GaN, fluorine-vacancy pair (F_i–V_Ga), charge -1, spin 1/2, about C1 symmetry, nucleus: Ga with 4 N at 1.91 to 1.96 Å, 1.91 Å from the atom with the most spin
functional: HSE
remark: the isotropic part lacks core polarization
smallest-magnitude principal value of the ⁶⁹Ga hyperfine tensor: -99.9 MHz
⁶⁹Ga principal hyperfine coupling constant (second largest in magnitude): -103 MHz
⁶⁹Ga principal hyperfine coupling constant (largest in magnitude): -103 MHz

ZnGaInO4 in P2/m, No. 10, gallium vacancy (V_Ga), Ga and Zn ordered in rows, charge -2, spin 1/2, about Cs symmetry, nucleus: Ga with 5 O at 1.82 to 2.18 Å, 3.92 Å from the atom with the most spin, mean of 2 alike
functional: HSE
remark: this charge is never the stable one; a lower, rearranged state exists; the state is in doubt; the isotropic part lacks core polarization
smallest-magnitude principal value of the ⁶⁹Ga hyperfine tensor: -3.83 MHz
⁶⁹Ga principal hyperfine coupling constant (second largest in magnitude): -5.82 MHz
⁶⁹Ga principal hyperfine coupling constant (largest in magnitude): -6.25 MHz